Computed values

Zn2FeScO5 (P63/mmc) was studied in r2SCAN+U, where its gain of a spin spiral over the lowest collinear order equals 14.7 meV per magnetic atom, its twist of the spin spiral equals 733 ° per nm, its period of the spin spiral equals 5 Å and its angle from collinear of the spiral's nearest spins that turn equals 60 °.
Within r2SCAN meta-GGA, the (103) face of Rh3CuAl4 (P4/mmm, no. 123) is found to have a work function of 4.71 eV.
ScCr2Co (F-43m, no. 216) was studied in r2SCAN meta-GGA, where its formation energy equals 0.09 eV/atom.
Within r2SCAN meta-GGA, CsFeO2 (P21) is found to have a formation energy of -1.72 eV/atom.
Within r2SCAN meta-GGA, WC-type osmium monoboride is found to have a shear modulus of 233 GPa and a Young's modulus of 579 GPa.
Bi2IrO5(O2) (P1, no. 1) was studied in r2SCAN+rVV10, where its magnetic moment equals 0.00 μB/atom.
NaLiCuOF2 (P1, no. 1) was studied in r2SCAN meta-GGA (remark: the magnetic order is undecided), where its largest atomic moment equals 0.67 μB, its magnetisation equals 0.19 T, its size of the spin polarisation at Fermi level equals 4 % and its lead of parallel spins over the best other order equals 0.0 meV per magnetic atom.
DyAl2PBr6 (P2/c, no. 13) was studied in r2SCAN+rVV10, where its volume equals 35.5 Å³/atom.
YCo4Si2 (P4_2/mnm, no. 136) was studied in r2SCAN meta-GGA, where its density equals 6.77 g/cm³, its energy above competing phases equals 122 meV/atom, its cohesive energy equals 5.04 eV/atom and its states at Fermi level equals 0.68 per eV per atom.
Within r2SCAN meta-GGA, the (11-22) face of YFe3Si2 (P6/mmm, no. 191) is found to have a surface energy of 2.19 J/m2.
Within HSE06 hybrid DFT, LiBe4P3 (I4mm) is found to have a calculated least direct gap of 1.72 eV.
Within r2SCAN meta-GGA, Ti2MoC3 (Pnma) is found to have a magnetic moment of 0.00 μB/atom.
ZrNb2Fe4Ni (R3m, no. 160) (double counting: fixed, bands: pbesol, kelvin: 600) was studied in PBEsol+DMFT at 600 K with a fixed double counting, paramagnetic, where its paramagnet's gap by DMFT equals 0.0 eV, its mass enhancement by DMFT equals 1.88, its electronic heat capacity coefficient γ by DMFT, per formula unit equals 60.5 mJ/(mol K²), its paramagnet's largest lasting local moment along one axis by DMFT equals 0.94 μB and its largest instantaneous local moment along one axis by DMFT equals 2.04 μB.
Within r2SCAN meta-GGA, ScTa6Ge (F4_132, no. 210) is found to have a calculated band gap of 0.00 eV.
Within r2SCAN meta-GGA, SrCuO (Cmcm, no. 63) is found to have a density of 5.85 g/cm³, an energy above competing phases of 115 meV/atom, a cohesive energy of 4.71 eV/atom and a states at Fermi level of 0.11 per eV per atom.
Within r2SCAN+rVV10, the (001) face of Ba4P2S (I-42d, no. 122) is found to have a surface energy of 0.74 J/m2.